Computed values

Within DFT (LDA), CrTaS2Se2 in #156 (-1.5% equibiaxial strain in (0001)) is found to have a density of states within about 0.2 eV of the Fermi level of 0.490 states/eV per atom. TiRuP in #189 was studied in rev-vdW-DF2, where its density of states within about 0.2 eV of the Fermi level equals 0.764 states/eV per atom. HfTa2Nb2Si5 in #160 was studied in DFT-r2SCAN, where its density of states within about 0.2 eV of the Fermi level equals 0.448 states/eV per atom. An ultrathin sheet of HgGaSSe (biaxial in-plane strain ε = +1%) was studied in DFT-PBEsol, where its density of states within about 0.2 eV of the Fermi level equals 0.403 states/eV per atom. RhCuAl4 in P4/mmm (at 5 GPa) was studied in DFT-PBEsol, where its density of states within about 0.2 eV of the Fermi level equals 0.449 states/eV per atom. CdSnSe2 in P4mm was studied in DFT (LDA), where its density of states within about 0.2 eV of the Fermi level equals 0.228 states/eV per atom and its mean Fermi velocity equals 4.361 10⁵ m/s. Co2PdSi6 in #71 was studied in RPBE, where its density of states within about 0.2 eV of the Fermi level equals 0.279 states/eV per atom. PtCo3Sn2Si2 in #6 was studied in MS2, where its density of states within about 0.2 eV of the Fermi level equals 0.518 states/eV per atom. Within DFT-PBEsol, LiBiSe3 in #167 is found to have a density of states within about 0.2 eV of the Fermi level of 0.522 states/eV per atom. Within DFT-PBEsol, W4MoCAs4 in P3m1 (-2.25% biaxial strain in the (11-20) plane) is found to have a density of states within about 0.2 eV of the Fermi level of 0.424 states/eV per atom, an energy relative to the unstrained cell of 21.92 meV/atom and a mean in-plane stress, positive in tension of -10.65 GPa. Within rVV10, HgSiN2 in #160 (remark: doubtful) is found to have a density of states within about 0.2 eV of the Fermi level of 0.082 states/eV per atom. B11 TiCu (under an applied pressure of 8 GPa) was studied in DFT (LDA), where its density of states within about 0.2 eV of the Fermi level equals 0.571 states/eV per atom and its mean Fermi velocity equals 4.040 10⁵ m/s.